{"compound": "the reaction CNH* → CN* + H* on Mo(111)", "method": "optB88-vdW//rev-vdW-DF2", "remark": "not checked against measurements", "ΔE_rxn (species adsorbed separately) [eV]": -0.62}
{"compound": "the reaction CH3N(CH)CH* → CH3NCH* + CH* on Ir(111)", "method": "r²SCAN+rVV10//rev-vdW-DF2", "remark": "not checked against measurements", "ΔE_rxn (species adsorbed separately) [eV]": -0.69}
{"compound": "alpha-cristobalite SiO2 (101) surface, single silanol coverage 4.9 /nm²", "system": "reaction O-Hf(NEtMe)3* → O-HfH(NEtMe)2* + MeN=CHMe (β-hydride elimination; following O-H* + Hf(NEtMe)4 → O-Hf(NEtMe)3* + HNEtMe; the grafted Hf is bonded to one O and one OH of the surface), 1.63 nm² cell", "method": "rev-vdW-DF2//r²SCAN+rVV10", "remark": "not checked against measurements", "reaction energy with products at infinite separation [eV]": 2.09, "energy of reaction to the separated products, best of the sites examined [eV]": 1.94, "surface reaction energy excluding product desorption [eV]": 1.15, "energy needed to release the adsorbed product into the gas phase [eV]": 0.94}
{"compound": "loss of one O atom from adsorbed CFCCHC(CF2)O to the surface, forming CF2CCHCCF* and O*, on Al-terminated CuAl2(001) (θ phase)", "method": "optB88-vdW//rev-vdW-DF2", "remark": "not checked against measurements", "ΔE_rxn (species adsorbed separately) [eV]": -1.22}
{"compound": "cyclo[CH(SiI2)CHCHCHCH]* → cyclo[CH(SiI)CHCHCHCH]* + I* on the Si-terminated (10-12) surface of TaSi2", "method": "rev-vdW-DF2", "remark": "not checked against measurements; the surface itself rearranges", "ΔE_rxn (species adsorbed separately) [eV]": -0.46}
{"compound": "unpassivated a-Al2O3 slab without adsorbates", "system": "reaction O-[C4H12NSi]* + MoO2Cl2 → O-MoOCl2(O[C4H12NSi])* at a full inhibitor layer of (dimethylamino)trimethylsilane (bound by SiMe3(NMe2) → SiC4H12N* + CH3*; 0.9 per nm²), 1.11 nm² cell", "method": "rev-vdW-DF2//r²SCAN+rVV10", "remark": "not checked against measurements; one patch of a glass that a learned potential made", "reaction energy from the separated reactants to the adsorbed products [eV]": -0.66}
{"compound": "NH2* dissociation to NH* and H* on NiSi(010) with mixed Ni/Si termination (indexed with b < a < c)", "method": "RPBE//rev-vdW-DF2", "remark": "not checked against measurements", "ΔE_rxn (species adsorbed separately) [eV]": -0.21}
{"compound": "amorphous HfO2 surface with an OH density of 6.7 nm⁻²", "system": "reaction [C6H6N]* + HfCl4 → Cl* + [C6H6N]HfCl3 at a full inhibitor layer of aniline (bound by aniline + OH* → C6H6N* + H2O; 4.2 per nm²), less one molecule per cell,, 1.19 nm² cell", "method": "HSE06-D3(BJ)//r²SCAN+rVV10", "remark": "not checked against measurements; one patch of a glass that a learned potential made", "overall energy change of reaction from isolated reactants to isolated products [eV]": 0.22}
{"compound": "elementary step Ta(NH2)Cl* → Ta(NH2)* + Cl* on the N-terminated (10-11) surface of ε-phase TaN", "method": "optB88-vdW//rev-vdW-DF2", "remark": "this method puts whole depositions too far uphill", "ΔE_rxn (species adsorbed separately) [eV]": 0.23}
{"compound": "elementary step NbF5* + SiCl3* → NbF4* + SiCl3F* on Si-terminated NbSi2(10-12)", "method": "RPBE//rev-vdW-DF2", "remark": "this method puts whole depositions too far uphill", "ΔE_rxn (species adsorbed separately) [eV]": -1.11}
{"compound": "elementary step Ta(CH3)3Cl2* + * → Ta(CH3)3Cl* + Cl* on Al3Ta(110) with Al termination", "method": "rev-vdW-DF2", "remark": "this method puts whole depositions too far uphill; an adsorbed state has a lower form, perhaps behind a barrier", "ΔE_rxn (species adsorbed separately) [eV]": -1.81}
{"compound": "bare Pt(111)", "system": "reaction [C4H9S]* + MoO2Cl2 → Cl* + [C4H9S]MoO2Cl at a full inhibitor layer of butanethiol (bound by BuSH → C4H9S* + ½ H2; 5.4 per nm²), less one molecule per cell,, 1.67 nm² cell", "method": "optB88-vdW//r²SCAN+rVV10", "remark": "not checked against measurements; the separated products may be too high", "overall energy change of reaction from isolated reactants to isolated products [eV]": 1.44}
{"compound": "bare (110) face of tungsten", "system": "reaction Mo(CO)6 → Mo(CO)5* + CO* at a full inhibitor layer of aniline (bound by aniline → C6H6N* + ½ H2; 2.0 per nm²), 1.48 nm² cell", "method": "rev-vdW-DF2//r²SCAN+rVV10", "remark": "not checked against measurements; other bonds change too", "reaction energy from the separated reactants to the adsorbed products [eV]": -3.96}
{"compound": "bare Ru(0001)", "system": "reaction RuO4 → RuO3* + O* (dissociative adsorption), 1.01 nm² cell", "method": "RPBE//r²SCAN+rVV10", "remark": "not checked against measurements; a further reaction gives a lower product", "reaction energy with the separated reactants as the zero of energy, to the product [eV]": -3.31}
{"compound": "SiCl2OH* → SiClOH* + Cl* on Ru/Si-terminated RuSi(110) with the CsCl structure", "method": "rev-vdW-DF2", "remark": "not checked against measurements", "ΔE_rxn (species adsorbed separately) [eV]": 0.41}
{"compound": "amorphous SiBCN with 8 at.% H (Si28B24N54C8H10 model)", "system": "reaction B-N + H2 → B-H + H-N of one molecule with one B-N bond, lowest found in a search over such bonds", "method": "r²SCAN+rVV10", "remark": "this method missed its lab check on reaction energies; the glass is a bond-switching model; this glass's gap and easiest reactions may be those of defects", "reaction energy relative to the gas-phase molecule and the pristine glass (negative = exothermic) [eV]": -1.55}